Ba$_2$Pt$_3$AgSn$_4$ [P$\bar{4}$m2] was studied in DFT-HSE06, where its density of states within about 0.4 eV of the Fermi energy equals 0.415 states/eV per atom.

A substitutional chromium impurity at the manganese site ($\mathrm{Cr_{Mn}}$) in MnFe$_3$N$_4$ [I$\bar{4}$2m] (1 of 4 replaced) was studied in r2SCAN+rVV10 (remark: doubtful: the cells may be in different spin or electronic states, so their differences needn't come from the stated change), where its density of states within about 0.4 eV of the Fermi energy equals 0.538 states/eV per atom, its net spin magnetisation per cell equals 8.966 μB and its largest on-site spin moment equals 2.692 μB.

A substitutional iron impurity at the manganese site ($\mathrm{Fe_{Mn}}$) (next to 6 Mn, 6 V and 2 W) in V$_3$WMn$_4$ [Pmmm] (1 of 16 replaced) was studied in DFT-r2SCAN (remark: doubtful), where its density of states within about 0.4 eV of the Fermi energy equals 0.614 states/eV per atom, its spin polarization near the Fermi level equals 29.53 %, its net spin magnetisation per cell equals 8.472 μB and its largest on-site spin moment equals 2.847 μB.

Within DFT-PBEsol, neutral antisite silver on the tin sublattice ($\mathrm{Ag_{Sn}}$) in Ag$_2$SnBiTe$_4$ [P2/m] (32-atom supercell) is found to have a density of states within about 0.4 eV of the Fermi energy of 0.404 states/eV per atom.

La2Pt3GaSi4 [C222] was studied in DFT-HSE06, where its density of states within about 0.4 eV of the Fermi energy equals 0.261 states/eV per atom.

Mg15Mn [P-6m2] was studied in rMS-RPBEl, where its density of states within about 0.4 eV of the Fermi energy equals 0.399 states/eV per atom, its spin polarization near the Fermi level equals -19.10 % and its largest on-site spin moment equals 4.024 μB.

Within DFT-HSE06, a substitutional molybdenum impurity at the hafnium site ($\mathrm{Mo_{Hf}}$) in HfTiGe [P31m] (1 of 9 replaced) is found to have a density of states within about 0.4 eV of the Fermi energy of 0.337 states/eV per atom.

A substitutional boron impurity at the carbon site ($\mathrm{B_{C}}$) (next to 2 Ti and 4 Zr) in ZrTi$_2$C$_3$ [I4/mmm] (1 of 15 replaced) was studied in DFT-PBEsol, where its density of states within about 0.4 eV of the Fermi energy equals 0.173 states/eV per atom.

A neutral carbon vacancy ($\mathrm{V_{C}}$) (next to 6 Hf) in HfZrCS [P$\bar{3}$m1] (32-atom supercell) was studied in DFT-r2SCAN, where its density of states within about 0.4 eV of the Fermi energy equals 0.318 states/eV per atom.

Within HSEsol, a substitutional iron impurity at the cobalt site ($\mathrm{Fe_{Co}}$) in CoCu$_6$Al [Pmmm] (1 of 4 replaced) is found to have a density of states within about 0.4 eV of the Fermi energy of 0.263 states/eV per atom, a spin polarization near the Fermi level of -1.10 %, a net spin magnetisation per cell of 1.327 μB and a largest on-site spin moment of 3.438 μB.

Within DFT-HSE06, a substitutional antimony impurity at the palladium site ($\mathrm{Sb_{Pd}}$) in delafossite PdCoO$_2$ [R$\bar{3}$m] (1 of 7 replaced) is found to have a density of states within about 0.4 eV of the Fermi energy of 0.137 states/eV per atom.

Within DFT-r2SCAN, Bi substituting for Ge in Sc3GeS2 [P-3m1] (1 in 4) is found to have a density of states within about 0.4 eV of the Fermi energy of 0.398 states/eV per atom.

Ge$_3$Sn$_3$Pb$_2$ [C2] was studied in DFT-PBEsol, where its density of states within about 0.4 eV of the Fermi energy equals 0.160 states/eV per atom.

A neutral Se vacancy (4-fold site) in Co9Se8 [I4/mmm] (34-atom cell) was studied in rev-vdW-DF2, where its density of states within about 0.4 eV of the Fermi energy equals 0.766 states/eV per atom, its spin polarization near the Fermi level equals -15.04 %, its net spin magnetisation per cell equals 4.477 μB and its largest on-site spin moment equals 1.303 μB.

A neutral Au vacancy (5-fold site) in Sr2Au3AgGa4 [P-4m2] (30-atom cell) was studied in TM, where its density of states within about 0.4 eV of the Fermi energy equals 0.470 states/eV per atom.

Within DFT-r2SCAN, neutral antisite indium on the magnesium sublattice ($\mathrm{In_{Mg}}$) (next to 1 Ga, 7 In and 4 Mg) in Mg$_4$In$_3$Ga$_2$ [C2/m] (36-atom supercell) is found to have a density of states within about 0.4 eV of the Fermi energy of 0.356 states/eV per atom.

A substitutional antimony impurity at the phosphorus site ($\mathrm{Sb_{P}}$) (4-fold site) in CaBe2Ge2-type ThCo$_2$P$_2$ (1 of 12 replaced) was studied in DFT-r2SCAN, where its density of states within about 0.4 eV of the Fermi energy equals 0.357 states/eV per atom, its spin polarization near the Fermi level equals 5.12 %, its net spin magnetisation per cell equals 4.169 μB and its largest on-site spin moment equals 0.977 μB.

Within DFT-HSE06, a substitutional vanadium impurity at the tungsten site (15-fold site) in W$_3$FeB$_3$ [Cmcm] (1 of 18 replaced) is found to have a density of states within about 0.4 eV of the Fermi energy of 0.377 states/eV per atom.

Y substituting for Zr in ZrTa2SiC4 [P3m1] (1 in 4) was studied in DFT-PBEsol, where its density of states within about 0.4 eV of the Fermi energy equals 0.423 states/eV per atom.

Ta$_3$WS$_6$Te$_2$ [P1] was studied in HSE06+D3(BJ), where its density of states within about 0.4 eV of the Fermi energy equals 0.387 states/eV per atom.

Au$_2$Cu$_2$Sn [P4/mbm] was studied in DFT-PBEsol, where its density of states within about 0.4 eV of the Fermi energy equals 0.268 states/eV per atom.

A neutral silver vacancy ($\mathrm{V_{Ag}}$) in TiCoAgAl [P4mm] (32-atom supercell) was studied in DFT-PBEsol, where its density of states within about 0.4 eV of the Fermi energy equals 0.856 states/eV per atom, its net spin magnetisation per cell equals 0.013 μB and its largest on-site spin moment equals 0.382 μB.

Ba3SrZn8Al2Sn6 [Fmm2] was studied in DFT-PBEsol (remark: doubtful), where its density of states within about 0.4 eV of the Fermi energy equals 0.262 states/eV per atom.

Within DFT-r2SCAN, Mn substituting for Sc (14-fold site) in Mg5Sc3 [Cmmm] (1 in 12) is found to have a density of states within about 0.4 eV of the Fermi energy of 0.756 states/eV per atom, a spin polarization near the Fermi level of -2.31 % and a largest on-site spin moment of 4.381 μB.